Ru$_{4}$Co$_{2}$PdNi [Amm2] by HSE06 → DOS within ~0.2 eV of E$_{F}$ 0.522 states/eV per atom, spin polarisation near the Fermi level 23.87 %, largest single-site spin moment (m$_{max}$) 2.160 Bohr magnetons
HfZr3N4 [C2/m], +1.5% uniaxial strain along [100] by PBEsol → DOS within ~0.2 eV of E$_{F}$ 0.313 states/eV per atom, E$_{strained}$ − E$_{unstrained}$ 2.732 meV atom⁻¹, uniaxial stress (tension positive) 5.103 GPa
Gd$_{3}$Se$_{2}$F$_{4}$ [I4/mmm] by PBEsol → DOS within ~0.2 eV of E$_{F}$ 2.900 states/eV per atom, spin polarisation near the Fermi level -98.23 %, polycrystalline shear modulus in the Voigt-Reuss-Hill approximation 38.20 GPa, E$_{Hill}$ 99.90 GPa, elastic tensor component C$_{11}$ 149.1 GPa, elastic tensor component C$_{12}$ 60.89 GPa
Ti2CoNiSi2 [R3m] by HISS → DOS within ~0.2 eV of E$_{F}$ 0.499 states/eV per atom
Rh$_{3}$Zn$_{2}$Sb [P$\bar{3}$m1], uniaxial [11$\bar{2}$0] strain of -2.4% by HSE12s → DOS within ~0.2 eV of E$_{F}$ 0.261 states/eV per atom
Zr$_{2}$Nb$_{2}$Ge$_{3}$ [C2/m], +2.25% biaxial strain in (001), no Poisson relaxation by HSE06 → DOS within ~0.2 eV of E$_{F}$ 0.339 states/eV per atom, E$_{strained}$ − E$_{unstrained}$ 16.78 meV atom⁻¹, mean in-plane normal stress in the tension-positive convention 6.205 GPa
HgRu2P [Cmcm] by LDA → DOS within ~0.2 eV of E$_{F}$ 0.790 states/eV per atom
Cu$_{4}$Ga$_{3}$Sn$_{3}$ [P3m1] by PBEsol (remark: doubtful) → DOS within ~0.2 eV of E$_{F}$ 0.274 states/eV per atom
V4Nb4Mo [I4/mmm] by PBEsol → DOS within ~0.2 eV of E$_{F}$ 1.383 states/eV per atom
NiPd$_{5}$Si$_{3}$ [I$\bar{4}$m2], uniaxial [100] strain of -1.5% by HSEsol → DOS within ~0.2 eV of E$_{F}$ 0.315 states/eV per atom, E$_{strained}$ − E$_{unstrained}$ 1.686 meV atom⁻¹, uniaxial stress (tension positive) 1.112 GPa
BiNi2GaO6 [R3], -3.6% biaxial strain in the (11-20) plane by PBEsol → DOS within ~0.2 eV of E$_{F}$ 0.379 states/eV per atom, spin polarisation near the Fermi level -17.32 %, largest single-site spin moment (m$_{max}$) 0.952 Bohr magnetons, E$_{strained}$ − E$_{unstrained}$ 20.69 meV atom⁻¹, mean in-plane normal stress in the tension-positive convention -9.037 GPa
Ti$_{5}$TaSb$_{2}$ [P$\bar{4}$m2], uniaxial [001] strain of +2% by PBEsol (remark: doubtful: the average over energy may be far from the value at the Fermi level itself, and can even change the other way) → DOS within ~0.2 eV of E$_{F}$ 1.541 states/eV per atom
Y$_{3}$ZrIr$_{2}$Rh$_{2}$ [P4mm] by optPBE-vdW → DOS within ~0.2 eV of E$_{F}$ 0.505 states/eV per atom
PbHgSeTe [P4mm], lattice fixed to that of PbSnSeTe by TASK → DOS within ~0.2 eV of E$_{F}$ 0.552 states/eV per atom
K$_{2}$BaIrO$_{5}$ [Immm], under an applied pressure of 2 GPa by r²SCAN → DOS within ~0.2 eV of E$_{F}$ 0.644 states/eV per atom
NbCr$_{6}$Mo [P4/mmm], strained +3.38% in shear between [100] and [001] by AM05 → DOS within ~0.2 eV of E$_{F}$ 0.544 states/eV per atom
Ni$_{2}$SiGe [Fm$\bar{3}$m], under an applied pressure of 12 GPa by PBEsol+SOC → DOS within ~0.2 eV of E$_{F}$ 0.323 states/eV per atom, ⟨v$_{F}$⟩ 6.766 10⁵ m/s
K$_{3}$OsS$_{4}$ [I4/mmm] by PBEsol+SOC → DOS within ~0.2 eV of E$_{F}$ 0.717 states/eV per atom, largest single-site spin moment (m$_{max}$) 0.317 Bohr magnetons, maximum absolute local orbital moment 0.028 Bohr magnetons
Y$_{2}$Mn$_{2}$Ga$_{2}$Si [C2/m] by PBEsol → DOS within ~0.2 eV of E$_{F}$ 0.665 states/eV per atom
AlWTiHf2N5 [Imm2], -2% uniaxial strain along [010] by r²SCAN → DOS within ~0.2 eV of E$_{F}$ 0.354 states/eV per atom, E$_{strained}$ − E$_{unstrained}$ 7.466 meV atom⁻¹, uniaxial stress (tension positive) -12.00 GPa
PtPd$_{3}$Ge$_{2}$Si$_{2}$ [P4mm] by r²SCAN → DOS within ~0.2 eV of E$_{F}$ 0.249 states/eV per atom
MgPd3Cu2 [P-3m1], +4.5% biaxial strain in the (10-10) plane, other dimensions held by PBEsol → DOS within ~0.2 eV of E$_{F}$ 0.228 states/eV per atom, E$_{strained}$ − E$_{unstrained}$ 52.76 meV atom⁻¹, mean in-plane normal stress in the tension-positive convention 12.30 GPa
cobalt distannide [I4/mcm], uniaxial [001] strain of -2.25% by LDA (VWN) → DOS within ~0.2 eV of E$_{F}$ 0.483 states/eV per atom
In2Al2NAs3 [P3m1] by SCAN → DOS within ~0.2 eV of E$_{F}$ 0.082 states/eV per atom